ordered GeS0.2Se0.6Te0.2 in R3m by v2-sregTM (remark: doubtful: the gap is so narrow that the bands may be inverted) → directionally averaged hole effective mass (harmonic mean) 0.399 m0
K2CrOCl5 in Cm by vdW-DF-cx (remark: doubtful) → directionally averaged hole effective mass (harmonic mean) 8.001 m0
SrSn4Se2S3 in Immm by vdW-DF2 → directionally averaged hole effective mass (harmonic mean) 0.162 m0
SrCoO6I in P312 by DFT (PBEsol) (remark: doubtful) → directionally averaged hole effective mass (harmonic mean) 4.670 m0
K3Na2AgTe3 in Amm2 by DFT (r2SCAN) → directionally averaged hole effective mass (harmonic mean) 0.573 m0
Sn2PtSe6 in P-31m by DFT (LDA) → directionally averaged hole effective mass (harmonic mean) 0.145 m0, isotropic shear modulus μ (Hill approximation) 19.77 GPa, E_VRH 50.45 GPa, elastic stiffness coefficient c11 124.8 GPa, elastic stiffness coefficient c12 34.78 GPa
CaZnO2 in Cmcm by DFT (r2SCAN) → directionally averaged hole effective mass (harmonic mean) 1.229 m0
Cs2K2OI2 in I4/mmm by DFT (PBEsol) (remark: doubtful) → directionally averaged hole effective mass (harmonic mean) 2.504 m0
NaCa2AlS4 in I-42m by DFT (PBEsol) → directionally averaged hole effective mass (harmonic mean) 1.722 m0
ordered K0.5Li0.5BeSb in P-3m1 by DFT (PBEsol) → directionally averaged hole effective mass (harmonic mean) 0.279 m0, isotropic shear modulus μ (Hill approximation) 24.09 GPa, E_VRH 59.62 GPa, elastic stiffness coefficient c11 109.2 GPa, elastic stiffness coefficient c12 20.13 GPa
CdMgZn3S2Te3 in Cm by DFT (r2SCAN) (remark: doubtful) → directionally averaged hole effective mass (harmonic mean) 0.303 m0
YCdNS in R-3m by DFT (r2SCAN) → directionally averaged hole effective mass (harmonic mean) 0.407 m0